DFT results

crystal  space group  case  method  volume [Å³ per atom]
PbBeSiO4  Cc  -  DFT-PBE  12.8
Ca4OF6  P63mc  -  r2SCAN+rVV10  13.7
ZrB6O9Te2  P321  -  r2SCAN+rVV10  14.1
Mg2ScRuO6  R3  -  DFT-r2SCAN  10.7
NaAgAl2S4  Pc  -  DFT-PBE  22.7
La3FeSb5  P63/mcm  -  DFT-r2SCAN  27.8
SrCrSiO4  C2/c  -  DFT-r2SCAN  13.5
Cs2Ag2TiTe4  P42/mcm  no spin  DFT-PBE  37.3
Cs2LiAlF6  P-3m1  -  DFT-r2SCAN  16.5
CsInSn2Te6  P-31m  -  HSEsol  41.6
LaNiIr3Be4  P4/mmm  -  DFT-r2SCAN  13.2
Mn5CH3  Cmcm  -  DFT-PBEsol  6.9